Y2RuZnB [P4/mmm]; PBEsol; density of states within about 0.4 eV of the Fermi level: 0.560 states/eV per atom; highest zone-centre vibration of the computed cell: 758.7 cm⁻¹
Li2TaNbO4 [P-3m1], 2 + 2 superlattice; MACE-MPA-0 (machine-learned potential); volume: 10 Å³ per atom
ZrScCu4Ag6 [Pmm2], (1+1) SL; MACE-MPA-0 (machine-learned potential); shear modulus (Hill average): 43.96 GPa; Young's modulus (Hill average): 115.8 GPa; Poisson's ratio (Hill average): 0.317; longitudinal speed of sound in a polycrystal: 4.361 km/s; transverse speed of sound in a polycrystal: 2.258 km/s; elastic Debye temperature: 294.7 K
Cs2Tl2NiPdSe4 [Pmn21], (2+2) SL; r2SCAN; formation energy: -0.7 eV per atom
ZrScCu2Si2 [P21/m], 1 + 1 superlattice; PET-OMat-S (machine-learned potential); shear modulus (Hill average): 76.06 GPa; Young's modulus (Hill average): 190.4 GPa; highest zone-centre vibration of the computed cell: 364.9 cm⁻¹; Poisson's ratio (Hill average): 0.252; longitudinal speed of sound in a polycrystal: 6.361 km/s; transverse speed of sound in a polycrystal: 3.664 km/s
Pt2Cu3Au3 [P2/c], (2+2) SL; PBEsol; formation energy: -0.1 eV per atom
ZrTaSeTe3 [P3m1]; r2SCAN; density of states within about 0.4 eV of the Fermi level: 0.414 states/eV per atom
scheelite-type CaMoO4 [I41/a]; SG4; electron effective mass: 2.61 electron masses